Be3As2Se2 (I41/amd) was studied in DFT-r2SCAN, where its ΔE_f equals -0.61 eV per atom.
Within DFT-r2SCAN, Ti3B3N (Cmcm, orthorhombic) is found to have a ΔE_f of -1.29 eV per atom.
CaHf3C2N2 (R-3m, rhombohedral) was studied in DFT-r2SCAN, where its ΔE_f equals -1.44 eV per atom.
Within r2SCAN+rVV10, Mg2InPSe2 (P3m1, trigonal) is found to have a ΔE_f of -1.04 eV per atom.